r2SCAN+SOC run on GaInS2 in I4/mcm, tetragonal, holes in the valence band (remark: The undoped crystal's own electrons and holes change the coefficient by 10 μV/K or more up to 10²⁰ per cm³ at 300 K, up to 10²⁰ at 600 K and up to 10²⁰ at 900 K, and the second set's often at heavier doping and lower temperature too. Those values, of which some even have their sign reversed, hang on the overlap, and on giving electrons and holes the same relaxation time. r2SCAN can close a real gap. HSE06 gives these bands no gap) finished: Seebeck coefficient (1e+18 cm⁻³ doping, 900 K) = -1 uV/K, Seebeck coefficient (1e+19 cm⁻³ doping, 900 K) = 5 uV/K, Seebeck coefficient (1e+20 cm⁻³ doping, 900 K) = 61 uV/K, Seebeck coefficient (1e+21 cm⁻³ doping, 900 K) = 108 uV/K
r2SCAN+SOC run on Mg2BO3F in Pnma, orthorhombic, n-type carriers finished: Seebeck coefficient (1e+18 cm⁻³ doping, 900 K) = -542 uV/K, Seebeck coefficient (1e+19 cm⁻³ doping, 900 K) = -345 uV/K, Seebeck coefficient (1e+20 cm⁻³ doping, 900 K) = -163 uV/K
r2SCAN+SOC run on Ga4GeSb2Se in I-42m, tetragonal, n-type carriers (remark: The undoped crystal's own electrons and holes change the coefficient by 10 μV/K or more up to 10¹⁸ per cm³ at 600 K and up to 10¹⁹ at 900 K, and the second set's often at heavier doping and lower temperature too. Those values hang on the gap, and on giving electrons and holes the same relaxation time. r2SCAN usually makes a gap too narrow. HSE06 gives these bands a gap of 0.58 eV) finished: Seebeck coefficient (1e+18 cm⁻³ doping, 900 K) = -141 uV/K, Seebeck coefficient (1e+19 cm⁻³ doping, 900 K) = -212 uV/K, Seebeck coefficient (1e+20 cm⁻³ doping, 900 K) = -129 uV/K
r2SCAN+SOC run on HfGeTe4 in Cmc21, orthorhombic, n-type carriers (remark: The undoped crystal's own electrons and holes change the coefficient by 10 μV/K or more up to 10¹⁸ per cm³ at 600 K and up to 10¹⁹ at 900 K, and the second set's often at heavier doping and lower temperature too. Those values hang on the gap, and on giving electrons and holes the same relaxation time. r2SCAN usually makes a gap too narrow. HSE06 gives these bands a gap of 0.64 eV) finished: Seebeck coefficient (1e+18 cm⁻³ doping, 900 K) = -28 uV/K, Seebeck coefficient (1e+19 cm⁻³ doping, 900 K) = -209 uV/K, Seebeck coefficient (1e+20 cm⁻³ doping, 900 K) = -258 uV/K, Seebeck coefficient (1e+21 cm⁻³ doping, 900 K) = -102 uV/K
r2SCAN+SOC run on double perovskite NbInCa2O6, holes in the valence band finished: Seebeck coefficient (1e+18 cm⁻³ doping, 900 K) = 890 uV/K, Seebeck coefficient (1e+19 cm⁻³ doping, 900 K) = 691 uV/K, Seebeck coefficient (1e+20 cm⁻³ doping, 900 K) = 493 uV/K, Seebeck coefficient (1e+21 cm⁻³ doping, 900 K) = 296 uV/K
HSE06+SOC run on SrSc2O4 (strontium scandate) in Cmcm, orthorhombic, holes in the valence band finished: Seebeck coefficient (1e+18 cm⁻³ doping, 900 K) = 852 uV/K, Seebeck coefficient (1e+19 cm⁻³ doping, 900 K) = 654 uV/K, Seebeck coefficient (1e+20 cm⁻³ doping, 900 K) = 456 uV/K, Seebeck coefficient (1e+21 cm⁻³ doping, 900 K) = 259 uV/K
HSE06+SOC run on ZrGeO4 in I41/amd, electrons finished: Seebeck coefficient (1e+18 cm⁻³ doping, 900 K) = -668 uV/K, Seebeck coefficient (1e+19 cm⁻³ doping, 900 K) = -471 uV/K, Seebeck coefficient (1e+20 cm⁻³ doping, 900 K) = -287 uV/K, Seebeck coefficient (1e+21 cm⁻³ doping, 900 K) = -166 uV/K
r2SCAN+SOC run on BaMo2O5(SeO3)2 in Cmc21, holes (remark: The holes are so heavy that they may hop rather than move in bands, which the calculation assumes) finished: Seebeck coefficient (1e+18 cm⁻³ doping, 900 K) = 812 uV/K, Seebeck coefficient (1e+19 cm⁻³ doping, 900 K) = 614 uV/K, Seebeck coefficient (1e+20 cm⁻³ doping, 900 K) = 416 uV/K, Seebeck coefficient (1e+21 cm⁻³ doping, 900 K) = 218 uV/K
r2SCAN+SOC run on langasite-type catangasite, holes in the valence band (remark: The holes are so heavy that they may hop rather than move in bands, which the calculation assumes) finished: Seebeck coefficient (1e+18 cm⁻³ doping, 900 K) = 882 uV/K, Seebeck coefficient (1e+19 cm⁻³ doping, 900 K) = 684 uV/K, Seebeck coefficient (1e+20 cm⁻³ doping, 900 K) = 486 uV/K, Seebeck coefficient (1e+21 cm⁻³ doping, 900 K) = 286 uV/K
r2SCAN+SOC run on AlIn2P3 in I-4m2, tetragonal, holes in the valence band finished: Seebeck coefficient (1e+18 cm⁻³ doping, 900 K) = 676 uV/K, Seebeck coefficient (1e+19 cm⁻³ doping, 900 K) = 479 uV/K, Seebeck coefficient (1e+20 cm⁻³ doping, 900 K) = 288 uV/K, Seebeck coefficient (1e+21 cm⁻³ doping, 900 K) = 129 uV/K
HSE06+SOC run on NaZn2HP2O8 in P-1, triclinic, n-type carriers finished: Seebeck coefficient (1e+18 cm⁻³ doping, 900 K) = -550 uV/K, Seebeck coefficient (1e+19 cm⁻³ doping, 900 K) = -353 uV/K, Seebeck coefficient (1e+20 cm⁻³ doping, 900 K) = -169 uV/K
r2SCAN+SOC run on C9H9Br2CuN2 in C2/m, monoclinic, n-type carriers (remark: The undoped crystal's own electrons and holes change the coefficient by 10 μV/K or more up to 10¹⁹ per cm³ at 300 K, up to 10²⁰ at 600 K and up to 10²¹ at 900 K, and the second set's often at heavier doping and lower temperature too. Those values hang on the gap, and on giving electrons and holes the same relaxation time. r2SCAN usually makes a gap too narrow. HSE06 gives these bands a gap of 1.19 eV) finished: Seebeck coefficient (1e+18 cm⁻³ doping, 900 K) = -113 uV/K, Seebeck coefficient (1e+19 cm⁻³ doping, 900 K) = -114 uV/K, Seebeck coefficient (1e+20 cm⁻³ doping, 900 K) = -131 uV/K, Seebeck coefficient (1e+21 cm⁻³ doping, 900 K) = -137 uV/K
HSE06+SOC run on calcium carbonate-IIIb, n-type carriers finished: Seebeck coefficient (1e+18 cm⁻³ doping, 900 K) = -781 uV/K, Seebeck coefficient (1e+19 cm⁻³ doping, 900 K) = -582 uV/K, Seebeck coefficient (1e+20 cm⁻³ doping, 900 K) = -384 uV/K, Seebeck coefficient (1e+21 cm⁻³ doping, 900 K) = -190 uV/K
r2SCAN+SOC run on CuLaBaTeS2 in Cmcm, orthorhombic, holes in the valence band (remark: The undoped crystal's own electrons and holes change the coefficient by 10 μV/K or more up to 10¹⁸ per cm³ at 900 K, and the second set's often at heavier doping and lower temperature too. Those values hang on the gap, and on giving electrons and holes the same relaxation time. r2SCAN usually makes a gap too narrow. HSE06 gives these bands a gap of 1.60 eV) finished: Seebeck coefficient (1e+18 cm⁻³ doping, 900 K) = 646 uV/K, Seebeck coefficient (1e+19 cm⁻³ doping, 900 K) = 465 uV/K, Seebeck coefficient (1e+20 cm⁻³ doping, 900 K) = 269 uV/K, Seebeck coefficient (1e+21 cm⁻³ doping, 900 K) = 97 uV/K
r2SCAN+SOC run on PtMgLa2O6 in R-3, rhombohedral, n-type carriers finished: Seebeck coefficient (1e+18 cm⁻³ doping, 900 K) = -788 uV/K, Seebeck coefficient (1e+19 cm⁻³ doping, 900 K) = -590 uV/K, Seebeck coefficient (1e+20 cm⁻³ doping, 900 K) = -392 uV/K, Seebeck coefficient (1e+21 cm⁻³ doping, 900 K) = -196 uV/K
HSE06+SOC run on AlN (aluminum nitride), holes in the valence band finished: Seebeck coefficient (1e+18 cm⁻³ doping, 900 K) = 732 uV/K, Seebeck coefficient (1e+19 cm⁻³ doping, 900 K) = 534 uV/K, Seebeck coefficient (1e+20 cm⁻³ doping, 900 K) = 341 uV/K, Seebeck coefficient (1e+21 cm⁻³ doping, 900 K) = 185 uV/K
HSE06+SOC run on In4AsP3 in Amm2, orthorhombic, holes in the valence band finished: Seebeck coefficient (1e+18 cm⁻³ doping, 900 K) = 648 uV/K, Seebeck coefficient (1e+19 cm⁻³ doping, 900 K) = 454 uV/K, Seebeck coefficient (1e+20 cm⁻³ doping, 900 K) = 265 uV/K, Seebeck coefficient (1e+21 cm⁻³ doping, 900 K) = 109 uV/K
HSE06+SOC run on AgBi2S3Cl in P21/m, holes finished: Seebeck coefficient (1e+18 cm⁻³ doping, 900 K) = 730 uV/K, Seebeck coefficient (1e+19 cm⁻³ doping, 900 K) = 556 uV/K, Seebeck coefficient (1e+20 cm⁻³ doping, 900 K) = 358 uV/K, Seebeck coefficient (1e+21 cm⁻³ doping, 900 K) = 160 uV/K
HSE06+SOC run on wurtzite GaN in P63mc, holes finished: Seebeck coefficient (1e+18 cm⁻³ doping, 900 K) = 762 uV/K, Seebeck coefficient (1e+19 cm⁻³ doping, 900 K) = 564 uV/K, Seebeck coefficient (1e+20 cm⁻³ doping, 900 K) = 366 uV/K, Seebeck coefficient (1e+21 cm⁻³ doping, 900 K) = 179 uV/K
HSE06+SOC run on SrSbF5 in Pbcm, orthorhombic, n-type carriers finished: Seebeck coefficient (1e+18 cm⁻³ doping, 900 K) = -682 uV/K, Seebeck coefficient (1e+19 cm⁻³ doping, 900 K) = -484 uV/K, Seebeck coefficient (1e+20 cm⁻³ doping, 900 K) = -291 uV/K, Seebeck coefficient (1e+21 cm⁻³ doping, 900 K) = -115 uV/K
HSE06+SOC run on TiHf2Sr3O9 in P-3m1, trigonal, n-type carriers finished: Seebeck coefficient (1e+18 cm⁻³ doping, 900 K) = -743 uV/K, Seebeck coefficient (1e+19 cm⁻³ doping, 900 K) = -545 uV/K, Seebeck coefficient (1e+20 cm⁻³ doping, 900 K) = -349 uV/K, Seebeck coefficient (1e+21 cm⁻³ doping, 900 K) = -167 uV/K
r2SCAN+SOC run on double perovskite lanthanum magnesium titanate, n-type carriers finished: Seebeck coefficient (1e+18 cm⁻³ doping, 900 K) = -822 uV/K, Seebeck coefficient (1e+19 cm⁻³ doping, 900 K) = -623 uV/K, Seebeck coefficient (1e+20 cm⁻³ doping, 900 K) = -426 uV/K, Seebeck coefficient (1e+21 cm⁻³ doping, 900 K) = -231 uV/K
HSE06+SOC run on Y3LaO6 in C2, monoclinic, n-type carriers finished: Seebeck coefficient (1e+18 cm⁻³ doping, 900 K) = -564 uV/K, Seebeck coefficient (1e+19 cm⁻³ doping, 900 K) = -367 uV/K, Seebeck coefficient (1e+20 cm⁻³ doping, 900 K) = -180 uV/K, Seebeck coefficient (1e+21 cm⁻³ doping, 900 K) = -26 uV/K
HSE06+SOC run on ZrCr2O8 in P-3m1, trigonal, n-type carriers finished: Seebeck coefficient (1e+18 cm⁻³ doping, 900 K) = -758 uV/K, Seebeck coefficient (1e+19 cm⁻³ doping, 900 K) = -559 uV/K, Seebeck coefficient (1e+20 cm⁻³ doping, 900 K) = -362 uV/K, Seebeck coefficient (1e+21 cm⁻³ doping, 900 K) = -174 uV/K
HSE06+SOC run on MoWS4 in P-6m2, hexagonal, holes in the valence band finished: Seebeck coefficient (1e+18 cm⁻³ doping, 900 K) = 588 uV/K, Seebeck coefficient (1e+19 cm⁻³ doping, 900 K) = 392 uV/K, Seebeck coefficient (1e+20 cm⁻³ doping, 900 K) = 204 uV/K, Seebeck coefficient (1e+21 cm⁻³ doping, 900 K) = 83 uV/K
r2SCAN+SOC run on TiNa2OS2 in P21/c, monoclinic, holes in the valence band finished: Seebeck coefficient (1e+18 cm⁻³ doping, 900 K) = 824 uV/K, Seebeck coefficient (1e+19 cm⁻³ doping, 900 K) = 626 uV/K, Seebeck coefficient (1e+20 cm⁻³ doping, 900 K) = 428 uV/K, Seebeck coefficient (1e+21 cm⁻³ doping, 900 K) = 232 uV/K
r2SCAN+SOC run on CsCl-type AgLi in Pm-3m, cubic, holes in the valence band (remark: The undoped crystal's own electrons and holes change the coefficient by 10 μV/K or more up to 10²⁰ per cm³ at 300 K, up to 10²¹ at 600 K and up to 10²¹ at 900 K, and the second set's often at heavier doping and lower temperature too. Those values, of which some even have their sign reversed, hang on the overlap, and on giving electrons and holes the same relaxation time. r2SCAN can close a real gap. HSE06 gives these bands no gap) finished: Seebeck coefficient (1e+18 cm⁻³ doping, 900 K) = -9 uV/K, Seebeck coefficient (1e+19 cm⁻³ doping, 900 K) = -9 uV/K, Seebeck coefficient (1e+20 cm⁻³ doping, 900 K) = -9 uV/K, Seebeck coefficient (1e+21 cm⁻³ doping, 900 K) = -9 uV/K
HSE06+SOC run on Bi4O4Se3 in Amm2, orthorhombic, n-type carriers finished: Seebeck coefficient (1e+18 cm⁻³ doping, 900 K) = -48 uV/K, Seebeck coefficient (1e+19 cm⁻³ doping, 900 K) = -399 uV/K, Seebeck coefficient (1e+20 cm⁻³ doping, 900 K) = -245 uV/K, Seebeck coefficient (1e+21 cm⁻³ doping, 900 K) = -92 uV/K
HSE06+SOC run on Y2CaF8 in Fmm2, orthorhombic, holes in the valence band (remark: The holes are so heavy that they may hop rather than move in bands, which the calculation assumes) finished: Seebeck coefficient (1e+18 cm⁻³ doping, 900 K) = 913 uV/K, Seebeck coefficient (1e+19 cm⁻³ doping, 900 K) = 715 uV/K, Seebeck coefficient (1e+20 cm⁻³ doping, 900 K) = 517 uV/K, Seebeck coefficient (1e+21 cm⁻³ doping, 900 K) = 321 uV/K
r2SCAN+SOC run on CaS2O3·6H2O in P-1, triclinic, holes in the valence band (remark: The holes are so heavy that they may hop rather than move in bands, which the calculation assumes) finished: Seebeck coefficient (1e+18 cm⁻³ doping, 900 K) = 828 uV/K, Seebeck coefficient (1e+19 cm⁻³ doping, 900 K) = 630 uV/K, Seebeck coefficient (1e+20 cm⁻³ doping, 900 K) = 431 uV/K, Seebeck coefficient (1e+21 cm⁻³ doping, 900 K) = 230 uV/K
HSE06+SOC run on BiTaO4 in Pnc2, electrons finished: Seebeck coefficient (1e+18 cm⁻³ doping, 900 K) = -772 uV/K, Seebeck coefficient (1e+19 cm⁻³ doping, 900 K) = -573 uV/K, Seebeck coefficient (1e+20 cm⁻³ doping, 900 K) = -376 uV/K, Seebeck coefficient (1e+21 cm⁻³ doping, 900 K) = -183 uV/K
HSE06+SOC run on MgZn2O3 in Immm, holes finished: Seebeck coefficient (1e+18 cm⁻³ doping, 900 K) = 853 uV/K, Seebeck coefficient (1e+19 cm⁻³ doping, 900 K) = 655 uV/K, Seebeck coefficient (1e+20 cm⁻³ doping, 900 K) = 458 uV/K, Seebeck coefficient (1e+21 cm⁻³ doping, 900 K) = 265 uV/K